Simulation summary

| crystal | space group | functional | remark | heat of formation [eV atom⁻¹] | lab value |
|---|---|---|---|---|---|
| magnesium tetraphosphide | P2₁/c, No. 14 | PET-MAD-S 1.6 (machine-learned potential) | - | -0.4 | - |
| ordered Ba₀.₅Sr₀.₅ | Cmmm, No. 65 | HSE06 | - | 0.0 | - |
| TiNiSi₄ | P4/mmm, No. 123 | SevenNet-0 (machine-learned potential) | - | -0.4 | - |
| TiSn₃C₄ | R3m, No. 160 | vdW-DF-cx | - | 0.6 | - |
| YV₂Ge₂ | I4/mmm, No. 139 | LDA | - | -0.6 | - |
| HfPd₅Zn | P4/mmm, No. 123 | PET-OMat-S (machine-learned potential) | - | -0.6 | - |
| Cd₂BeSeTe₂ | Imm2, No. 44 | r2SCAN+D4+SOC | - | -0.5 | - |
| ZrPdSn | P6₃mc, No. 186 | MS1 | - | -0.9 | - |
| cadmium hafnate | R3c, No. 161 | PBEsol | - | -2.5 | - |
| PdSn | P63/mmc | LAK | - | -0.3 | - |
| AgAuIn₂ | P3̄m1, No. 164 | PET-OMat-S (machine-learned potential) | - | -0.1 | - |
| AgAl3 | Cmcm | HSE06 | doubtful: it includes the strain energy of another functional's geometry | 0.0 | - |
| PtNi2Zn | I-4m2 | PBEsol | - | -0.2 | - |
| RbAuSeTe2 | C2/c | LDA | - | -0.4 | - |
| SnSi₂Ge₃ | P3m1, No. 156 | PET-OMat-S (machine-learned potential) | - | 0.1 | - |
| TaTi₂N₃ | P31m, No. 157 | vdW-DF2 | - | -1.2 | - |
| Ba₂SnGeO₆ | P2₁, No. 4 | PBEsol | - | -2.2 | - |
| ordered ZnS₀.₂Te₀.₈ | I4̄m2, No. 119 | PBEsol | - | -0.5 | - |
| Rh3Ir | Pm-3m | PBEsol | - | 0.0 | - |
| Ag5Al | P-62m | r2SCAN+SOC | - | 0.0 | - |
| Ba₂CaNbS₆ | C2/m, No. 12 | r2SCAN | - | -1.8 | - |
| InBr3 | C2/m | rVV10 | - | -1.1 | formation enthalpy -428.9 kJ/mol (298 K) |
| ordered Sn₀.₁₂₅Ge₀.₆₂₅Si₀.₂₅ | P3m1, No. 156 | PBEsol | - | 0.1 | - |
| Ti2PtAg | P4/mmm | MS-PBEl | - | -0.5 | - |